Computed values

When the ligand transfer O* + SF4 → O-SF3* + F*, which hands F to a top Zn atom (originally bonded to 3 O) on clean (10-10)-oriented slab of wurtzite ZnO (1.34 nm² slab cell) is calculated with r²SCAN+rVV10, the r(F-Zn) at the TS, bond formed is 2.69 Å, the r(S-O) at the TS, bond formed is 1.76 Å, the S-F separation at the saddle point (bond broken in the reaction) is 2.32 Å and the lower bound on the imaginary-mode wavenumber of the transition state is 65 cm-1.